Calculated properties

| compound | space group | case | experimental value | method | remark | result |
|---|---|---|---|---|---|---|
| CO on α-quartz SiO2(0001) with 9.7 geminal silanols per nm² | - | coverage 0.70 per nm², intact | - | r2SCAN+rVV10 | - | q_ads (Bader, net) 0.01 e; ΔE_vac on adsorption -0.03 eV |
| the gas-phase reaction Hf(N(CH3)2)3Cp + HOSiH2OSiH2OH → Hf(OSiH2OSiH2OH)(N(CH3)2)2Cp + HN(CH3)2 | - | second reactant: a molecular model of a pair of neighbouring silanols; surface modeled: silica | - | transition-state theory with Eckart tunneling on PBE0-D3(BJ)//ωB97X-D3(BJ) | not checked against measurements; a proton relay through the neighboring OH wasn't searched, and can be far lower; overstated, as the saddle lies below the reactants | log₁₀ of the second-order rate constant (cm³ molecule⁻¹ s⁻¹) in the infinite-pressure limit at 100 °C -11.5; log₁₀ of the second-order rate constant (cm³ molecule⁻¹ s⁻¹) in the infinite-pressure limit at 200 °C -13.0; log₁₀ of the second-order rate constant (cm³ molecule⁻¹ s⁻¹) in the infinite-pressure limit at 300 °C -13.9; log₁₀ of the second-order rate constant (cm³ molecule⁻¹ s⁻¹) in the infinite-pressure limit at 400 °C -14.5 |
| reaction Ru(C2H5)Cp(CO)2* → Ru(C2H4)Cp(CO)2* + H* on Ru(0001) precovered with 5.0 O per nm² | - | 1.59 nm² cell | - | RPBE//rev-vdW-DF2 | - | E_TS − E(gas-phase reactant) 1.52 eV; change in apparent activation energy relative to the clean surface, both measured from the gas phase 0.88 eV |
| interstitial O in amorphous In-Ga-Zn oxide (In:Ga:Zn = 4:1:1) | - | at a site where it rests at charge 0 as a peroxide ion, with O bonded to In at 2.12 Å, In at 2.29 Å, and O bonded to Ga at 2.07 Å, In at 2.17 Å, In at 2.49 Å | - | HISS | a learned potential made the glass; not checked against measurements, and a related check on crystals missed; one site in one model; includes a lasting rearrangement of the glass | charge-state transition level (2-/0) under the CBM 1.39 eV; charge-state transition level (2-/0) referenced to the VBM 1.71 eV |
| a 6-atom Co cluster on Ag(111) | - | lowest form found, unreacted with the surface | - | r2SCAN+rVV10 | this method missed its lab check | binding energy per atom relative to isolated adatoms (positive = bound) 0.77 eV; ΔE for detaching one adatom to infinite separation on the surface 1.16 eV; E_b = (E_slab + n E_atom − E_cluster/slab)/n 3.37 eV; energy required to break up into separate 4- and 2-atom clusters on the surface 1.75 eV; energy required to break up into separate 3- and 3-atom clusters on the surface 1.85 eV |
| aqueous cleavage of the Si-Si bond of SiH3-SiH3 (a cluster model of silicon) by F⁻ | - | 3 further explicit waters, etchant at 1 mol/L, associative path | - | DLPNO-CCSD(T)/CBS//B3LYP-D4 plus ωB97M-V/SMD solvation | this method missed its lab check; the change with temperature is unreliable | per-bond log10 TST rate (rate in s⁻¹) for 1 M etchant at T = 80 °C -3.1 |
| amorphous HfO2 with 6.7 OH per nm² | - | reaction O-H* + Si(nPr)(OMe)3 → O-Si(nPr)(OMe)2* + MeOH (Si(nPr)(OMe)3 = trimethoxy(propyl)silane), 1.19 nm² cell, gas at 10 Pa | - | transition-state theory on rev-vdW-DF2//r2SCAN+rVV10 | this method missed its lab check on sticking probabilities; one patch of a glass that a learned potential made; other bonds change too | log10 k_r (reverse reaction, k_r in s⁻¹) at 250 °C 4.7 |
| surface reaction Ti(HF)NF_ads → TiNF_ads + HF_ads at the N/Ti-terminated (100) surface of TiN | - | - | - | rev-vdW-DF2 | freeing the products takes more than this barrier; a reactant or product has no intact minimum | breaking Ti-F bond distance at the TS 3.52 Å; rigid-slab imaginary frequency at the first-order saddle point, given as a positive number 34 cm-1; transition-state net Bader charge of the adsorbate -0.50 e; change in forward activation energy on including zero-point energy 0.01 eV |
| tetragonal (P42/nmc) ZrO2 with C on 6.25% of the cation sites | - | stress-free, one quasi-random Zr30C2O64 cell | - | HSE06 on r2SCAN+rVV10 geometries | not checked against measurements; the tetragonal cell is distorted, and is tetragonal only on average | energy of the highest filled state with respect to the polar Pca2_1 phase's, with the anions as the alignment reference -0.14 eV; conduction band minimum relative to that of the polar Pca21 phase (aligned at the anions) 0.17 eV |
| Si3≡Si• dangling bond near the SiO2/Si(001) interface, model 3 | - | 0.8 Å into the Si from interface 2, total charge 0, reaction: Si• + H2 → Si-H + H | - | RPBE | one path at one site in one model; the end was held apart, and is no minimum; the same calculation in HSE06 missed its lab check | energy of reaction (final minus initial state) 1.22 eV |
| GaInZnO4 | R3m | Ir_In center | - | r2SCAN with HSE06 band edges | - | lowest stable defect charge state 0.00 e |
| polar orthorhombic (Pca21) ZrO2 with Ge on 6.25% of the cation sites | - | (111) film at +1% biaxial strain, one quasi-random Zr30Ge2O64 cell, uniform polarization reversal with oxygen crossing the cation planes, through Pbcm | - | r2SCAN+rVV10 | - | mean anion displacement relative to the cations 0.829 Å; effective charge per anion over the polarization reversal path -2.03 e |
| PtSi(011) slab | Pnma | outer planes as cut: Si2/Pt2/Pt2/Si2 at depths of 0.0/0.9/1.2/2.1 Å, axes: 5.7 × 3.6 × 6.0 Å | PtSi (Pnma): work function 4.97 eV | r2SCAN+rVV10//rev-vdW-DF2 | not checked against measurements | work function 5.06 eV |
| 4H-SiC | P63mc | B on Si's site next to F on C's site, 4H polytype, charge +2, Cs symmetry, local vibrational mode: the highest of 2, mostly of atoms other than the defect's B and F, in a phonon gap | - | r2SCAN meta-GGA | its lab check passed, but had no case like this | Δω_harm (¹¹B→¹⁰B at defect B) 0.9 cm-1 |
| attack of HF(aq) that breaks the Si–N bond of Si(NH2)2(OH)-NHSiH3 (a cluster representing silicon nitride) | - | 3 further explicit waters, etchant at 1 mol/L, associative path | - | LC-ωPBE-D3(BJ)/SMD//B3LYP-D4 | this method missed its lab check; the change with temperature is unreliable; probably overstates the barrier, as another protonated group would leave first; ωB97M-V's Si-N barriers are far below those from measured etch rates | per-bond log10 TST rate (rate in s⁻¹) for 1 M etchant at T = 80 °C 4.9 |
| the gas-phase reaction Ru(cyclo[CHCHCHCHN])(EtCp) + Si(NH2)4 → Ru(NHSi(NH2)3)(EtCp) + cyclo[CHCHCHCHNH] | - | second reactant: a molecular model of an amino group; surface modeled: silicon nitride | - | r2SCAN-D4//ωB97X-D3(BJ) | not checked against measurements; the saddle lies below the separated products; another of the model's groups binds in the highest saddle, which may lie too low | enthalpic barrier at 298 K from infinitely separated reactants along the singlet reaction path 81.4 kJ/mol |